the gas-phase dissociation SnMe3(OAc)⁺ → SnMe3⁺ + OAc / ωB97M-V//ωB97X-D3(BJ) (remark: not checked against measurements) / dissociation energy at 0 K: 2.18 eV
breakup of free Sb(OH)2⁺ into the OH⁺ fragment ion and its neutral partner Sb(OH) / ωB97M-V//ωB97X-D3(BJ) (remark: not checked against measurements) / dissociation energy at 0 K: 8.96 eV